- cubic Na3AgLi4S4 [No. 215]: HSEsol (remark: doubtful: it includes the strain energy of another functional's geometry) excess enthalpy over a mechanical mixture of F-43m NaLiS and F-43m AgLiS 1.812 meV per atom